{"formula": "ZrTi2S6", "sg": "C2/m", "xc": "r2SCAN, of the electrons alone, at long wavelengths", "refractive index": 3.458, "birefringence": 1.326}
{"formula": "TlAsTe2", "sg": "Cc", "xc": "r2SCAN, of the electrons alone, at long wavelengths", "refractive index": 3.540, "birefringence": 0.540}
{"formula": "ZnPd(CN)4", "sg": "I-4m2", "xc": "r2SCAN, of the electrons alone, at long wavelengths", "refractive index": 1.665, "birefringence": 0.269}
{"formula": "Na2Be3O4", "sg": "C2", "xc": "r2SCAN, of the electrons alone, at long wavelengths", "refractive index": 1.646, "birefringence": 0.019}
{"formula": "Ca3Tb2Si3O12", "sg": "Ia-3d", "xc": "r2SCAN, of the electrons alone, at long wavelengths", "refractive index": 1.793, "birefringence": 0.000}
{"formula": "LiAlBr4", "sg": "Cmcm", "xc": "LDA, of the electrons alone", "refractive index": 1.890, "birefringence": 0.030}
{"formula": "Tb3CuGeO7", "sg": "P6_3", "xc": "r2SCAN, of the electrons alone, at long wavelengths", "refractive index": 2.115, "birefringence": 0.047}
{"formula": "NaLaO2 (sodium lanthanum oxide)", "sg": "P4/nmm", "xc": "r2SCAN, of the electrons alone", "refractive index": 1.754, "birefringence": 0.050}
{"formula": "LiSc(CN2)2", "sg": "C2/m", "xc": "PBEsol, of the electrons alone", "refractive index": 2.129, "birefringence": 0.852}
{"formula": "iridarsenite (iridium diarsenide)", "xc": "r2SCAN, of the electrons alone, at long wavelengths", "refractive index": 4.267, "birefringence": 0.241}
{"formula": "CsLa(SO4)2 (cesium lanthanum sulfate)", "sg": "P2_1/c", "xc": "r2SCAN, of the electrons alone, at long wavelengths", "refractive index": 1.626, "birefringence": 0.096}
{"formula": "Na2PbSCl2", "sg": "I4/mmm", "xc": "r2SCAN, of the electrons alone, at long wavelengths", "refractive index": 2.416, "birefringence": 0.844}